| formula | system | functional | remark | result |
|---|---|---|---|---|
| amorphous SiO₂ surface with an OH density of 4.1 nm⁻² | reaction O-[C4H12NSi]* + Hf(OiPr)4 → O-Hf(OiPr)3* + [C4H12NSi]OiPr (Hf(OiPr)4 = tetraisopropoxohafnium) at a full inhibitor layer of bis(dimethylamino)dimethylsilane (bound by SiMe2(NMe2)2 + H* → SiC4H12N* + C2H7N; 2.1 per nm²), surface cell area 1.45 nm² | ωB97M-V//r2SCAN+rVV10 | not checked against measurements; one patch of a glass that a learned potential made; the slab has a lower form | reaction energy (from the separated reactants to the adsorbed products) -0.35 eV; reaction energy (from the separated reactants to the separated products) -0.54 eV |
| reaction Ru(dmpd)2* + O* → Ru(CH3C(CH2)CHC(CH2)CH2)(dmpd)* + OH* on Ru(10-15) | dmpd: 2,4-dimethylpentadienyl | rev-vdW-DF2 | this method puts whole depositions too far uphill | reaction energy (each species adsorbed separately) -1.11 eV |
| surface reaction MoHO₂Br(ads) + H(ads) → MoO₂Br(ads) + H₂(ads) on Mo(110) | - | optB88-vdW//rev-vdW-DF2 | this method puts whole depositions too far uphill | reaction energy (each species adsorbed separately) 0.80 eV |
| CH₃O(a) → HCHO(a) + H(a) on the Rh(111) facet | - | optB88-vdW//rev-vdW-DF2 | not checked against measurements | reaction energy (each species adsorbed separately) -0.07 eV |
| surface reaction CH₂CHCCH₂(ads) + O(ads) → CH₂CHCCH(ads) + OH(ads) on Ir(211) | - | rev-vdW-DF2 | not checked against measurements | reaction energy (each species adsorbed separately) -0.20 eV |
| the reaction CH3C(O)NCH2* → CH3C(O)NCH* + H* on Cu(111) | - | rev-vdW-DF2 | not checked against measurements | reaction energy (each species adsorbed separately) 0.77 eV |
| reaction Ti(N(CH3)2)2* + H* → Ti(N(CH3)2)* + HN(CH3)2* on Al-terminated γ-TiAl(110) | - | optB88-vdW//rev-vdW-DF2 | this method puts whole depositions too far uphill | reaction energy (each species adsorbed separately) 1.14 eV |
| the reaction Ti(Cp)* → Ti* + (Cp)* on N/Ti-terminated TiN(100) | - | rev-vdW-DF2 | this method puts whole depositions too far uphill | reaction energy (each species adsorbed separately) 1.67 eV |
| COH* → OH* + C* on Al/Ni-terminated NiAl(110) | - | optB88-vdW//rev-vdW-DF2 | not checked against measurements | reaction energy (each species adsorbed separately) -1.01 eV |
| hydroxylated m-ZrO₂(-111) with 4.5 × 10¹⁴ bridging OH/cm² | reaction O-[C4H12NSi]* + MoO2Cl2 → O-MoOCl2(O[C4H12NSi])* at a full inhibitor layer of bis(dimethylamino)dimethylsilane (bound by SiMe2(NMe2)2 + H* → SiC4H12N* + C2H7N; 2.3 per nm²), less one molecule per cell,, surface cell area 1.33 nm² | r2SCAN+rVV10 | not checked against measurements; other bonds change too | reaction energy (from the separated reactants to the adsorbed products) -0.79 eV |
| dissociation of adsorbed CHNH₂ into adsorbed CHNH and H on the Al/Sc-terminated Al₃Sc(111) surface | - | r2SCAN+rVV10//rev-vdW-DF2 | not checked against measurements | reaction energy (each species adsorbed separately) -0.23 eV |
| otherwise hydrogen-covered silicon (001)-(2×1) surface | reaction BH2* + H* → BH* + H2(g) (elimination from an adsorbed fragment; the group's H leaves with the other site's H) at the two atoms of one dimer (Si-BH2 and Si-H), 2.36 nm² supercell | ωB97M-V//r2SCAN+rVV10 | not checked against measurements; the path's product lies well above the lowest | reaction energy (to the separated products) 2.39 eV; reaction energy (to the adsorbed products, before desorption) 2.33 eV; desorption energy of the gaseous product 0.06 eV |
| the reaction C2H6* → C2H5* + H* on Si-terminated NiSi2(111) | - | rev-vdW-DF2 | not checked against measurements | reaction energy (each species adsorbed separately) -0.42 eV |
| native-oxide model for ruthenium consisting of a disordered RuO₂ layer on Ru(0001) with 3.8 OH per square nanometre | reaction Ru(tmm)(CO)3 → Ru(tmm)(CO)2* + CO (Ru(tmm)(CO)3 = tricarbonyl(trimethylenemethane)ruthenium) at a full inhibitor layer of acetic acid (bound by AcOH + OH* → C2H3O2* + H2O; 3.8 per nm²), surface cell area 1.57 nm² | rev-vdW-DF2//r2SCAN+rVV10 | not checked against measurements; its electronic state is in doubt; one patch of a glass that a learned potential made | reaction energy (from the separated reactants to the separated products) 1.00 eV |
| β-Si₃N₄(0001) slab capped with 6.0 OH/nm² and 6.0 NH/nm² | etch step (*N)SiF3 + HF(g) + NH3(g) → *NH + NH3(g) + SiF4(g) (HF breaking the last Si-N back bond, with NH3 as the proton's relay; once the site has reacted with 2 HF), cell area 1.50 nm² | RPBE//r2SCAN+rVV10 | not checked against measurements; the surface is metastable, as it has a lower form | reaction energy (from the separated reactants to the separated products) -1.06 eV; reaction energy (from the separated reactants to the separated products, at the best site found) -1.16 eV; reaction energy (from the separated reactants to the adsorbed products, before desorption) -1.09 eV; desorption energy of both gaseous products 0.03 eV |
| the reaction SiI3CH3* → CH3* + SiI3* on Si-terminated Mo3Si(110) | - | rev-vdW-DF2 | not checked against measurements | reaction energy (each species adsorbed separately) -0.06 eV |
| amorphous HfO₂ surface with an OH density of 6.7 nm⁻² | reaction O-H* + Hf(NMe2)4 → O-Hf(NMe2)3* + HNMe2 (Hf(NMe2)4 = tetrakis(dimethylamido)hafnium) at a full inhibitor layer of trimethoxy(propyl)silane (bound by Si(nPr)(OMe)3 + H* → SiC5H13O2* + CH4O; 2.5 per nm²), surface cell area 1.19 nm² | HSE06-D3(BJ)//r2SCAN+rVV10 | not checked against measurements; one patch of a glass that a learned potential made | reaction energy (from the separated reactants to the adsorbed products) 0.83 eV; reaction energy (from the separated reactants to the separated products) 0.56 eV |
| the reaction HCOOH* → COOH* + H* on Ni(111) | - | rev-vdW-DF2 | not checked against measurements | reaction energy (each species adsorbed separately) -0.40 eV |
| SiHCl₃(a) → SiHCl₂(a) + Cl(a) on the W(110) facet | - | rev-vdW-DF2 | not checked against measurements | reaction energy (each species adsorbed separately) -2.84 eV |
| amorphous Al₂O₃ surface with an OH density of 7.2 nm⁻² | reaction HBpin → B(pin)* + H* (HBpin = pinacolborane), surface cell area 1.11 nm² | optB88-vdW//r2SCAN+rVV10 | not checked against measurements; one patch of a glass that a learned potential made; the product is barely a minimum; the slab has a lower form | reaction energy (from the separated reactants to the adsorbed products) -0.61 eV |
| the reaction Si2* → 2 Si* on Al/Co-terminated CoAl(110) | - | RPBE//rev-vdW-DF2 | not checked against measurements | reaction energy (each species adsorbed separately) -0.08 eV |
| Al(C₂H₅)₂I* → Al(C₂H₅)₂* + I* on the Al-terminated Al₃Ta(110) surface | - | r2SCAN+rVV10//rev-vdW-DF2 | this method puts whole depositions too far uphill | reaction energy (each species adsorbed separately) 0.41 eV |